First-principles data

Within r2SCAN+U, Cs31Ti8O31 (space group P1) is found to have a mass per unit volume of 4.59 g cm⁻³ and an energy relative to competing phases of 52 meV per atom.